Q: What does r²SCAN give for interstitial F at the Σ3 (111)[1-10] STGB in CsCl-structured NiAl (areal solute density 1.76 atoms/nm²) (remark: not checked against measurements)?
A: The segregation energy from the same sort of site in bulk NiAl (negative if bound) (most stable site) is -1.43 eV.